Within r2SCAN+rVV10, SrAuScTe3 (Pnma, #62) is found to have an average Sr Bader charge of 1.49 e, an average Au Bader charge of -0.50 e, an average Sc Bader charge of 1.70 e and an average Te Bader charge of -0.90 e. Fr3Pt2O4 (Cmcm, #63) was studied in r²SCAN, where its magnetic moment equals 0.00 μB per atom. Within r²SCAN, Ti4SnSbN2 (P-6m2, #187) is found to have an interband ε_2 at 0.5 eV of 44, an interband ε_2 at 0.75 eV of 38, an interband ε_2 at 1 eV of 43, an interband ε_2 at 1.25 eV of 32, an interband ε_2 at 1.5 eV of 24 and an interband ε_2 at 2 eV of 18. Pt2ZnIn2 (P-3m1) was studied in r²SCAN, where its 400–700 nm absorption cross section per volume of a sphere in water in the small-particle limit equals 17 μm²/μm³ and its 700–1350 nm absorption cross section per volume of a sphere in water in the small-particle limit equals 8.1 μm²/μm³. Within r2SCAN+rVV10, CoNbTe2 (P21/c) is found to have an unscreened Drude plasma frequency ħω_p of 1.43 eV, an unscreened plasma energy (minimum over polarisation directions) of 0.83 eV, a lowest plasmon frequency of 19.17 eV, a solar absorptance α_s (opaque) of 56 %, a luminous transmittance T_lum for a 10 nm thin film of 29 % and a hyperbolic spectral bandwidth Δ(ħω) of 0.00 eV. Within r2SCAN+rVV10 shifted to the HSE06 gap, KAuSe5 (Ibam, #72) is found to have a refractive index n (λ → ∞) of 2.70, a high-frequency dielectric constant ε_∞ of 7.27, an index of refraction at 589 nm of 3.38, a birefringence Δn at long wavelengths of 0.443, a birefringence at a wavelength of 589 nm of 0.923 and a threshold energy for direct absorption of 1 per micrometer of 1.90 eV. ZnGa3ON3 (P1, #1) was studied in GW (G0W0@r2SCAN), where its calculated minimum direct band gap equals 2.92 eV, its quasiparticle weight at the valence band maximum equals 0.78, its quasiparticle residue at the bottom of the conduction band equals 0.82, its calculated E_g (with SOC) equals 2.92 eV and its calculated lowest direct bandgap including spin-orbit interaction equals 2.92 eV. GeIrS4 (C2/m, #12) was studied in r2SCAN+rVV10, where its atomic volume equals 18.9 Å³/atom.